Calculated properties

r2SCAN predicts that ZnAuNi6N2 (Fm-3m) has a bulk modulus of 223 GPa.

r2SCAN+SOC predicts that PtFe4V (F-43m) has a spin part of the magnetisation of 1.24 T.

r2SCAN gives Ir2B (Fdd2) a mean Ir Bader volume of 15.4 Å^3 and a mean B Bader volume of 5.8 Å^3.

r2SCAN+rVV10 gives Cu2SrK2Cl6 (C2/m) a Sr quadrupolar coupling constant C_Q (absolute value) of 23.7 MHz, a position of the highest-frequency peak in the strontium NQR spectrum of 3.92 MHz, a V_zz(Cu) of 11.6 ×10²¹ V/m², a Cu quadrupolar asymmetry parameter η_Q of 0.07, a Cu quadrupolar coupling constant C_Q (absolute value) of 61.5 MHz and a position of the highest-frequency peak in the copper NQR spectrum of 30.8 MHz.

r2SCAN+rVV10 predicts that GeIBr (P3m1) has an in-plane (ab) hole effective mass of 1.2 m₀ and a hole effective mass along c of 1.3 m₀.

r2SCAN predicts that Zn11CuLa (C2/m) has an enthalpy of formation of -0.22 eV atom⁻¹.

r2SCAN+rVV10 predicts that BaSrLa2Se4 (P2/m) has a ρλ product along the least favorable axis of 23.9 ×10⁻¹⁶ Ω m².

r2SCAN predicts that ZnPtHf2 (P4/mmm) has a ρλ product along the least favorable axis of 12.9 ×10⁻¹⁶ Ω m².

r2SCAN predicts that Mg5NiAg2 (Pbam) has a V_zz(Ni) of 0.87 ×10²¹ V/m², a Ni quadrupolar asymmetry parameter η_Q of 0.36, a Ni quadrupolar coupling constant C_Q (absolute value) of 3.42 MHz, a position of the highest-frequency peak in the nickel NQR spectrum of 1.75 MHz, a V_zz(Ag) of 3.31 ×10²¹ V/m² and an Ag quadrupolar asymmetry parameter η_Q of 0.21.

r2SCAN gives Ga2AuNb (P4/mmm) a reflectivity (450 nm) of 46 %, a reflectivity (550 nm) of 46 %, a reflectivity (633 nm) of 46 % and a reflectivity (650 nm) of 46 %.

r2SCAN+U gives CoTbO3 (Pnma) a C11 of 307 GPa, a C12 of 136 GPa, a C13 of 188 GPa, a C22 of 419 GPa, a C23 of 140 GPa and a C33 of 334 GPa.

r2SCAN predicts that Ca2CrNi3P4 (P-4m2) has an average Ca Bader charge of 1.39 e, an average Cr Bader charge of 0.85 e, an average Ni Bader charge of -0.08 e and an average P Bader charge of -0.85 e.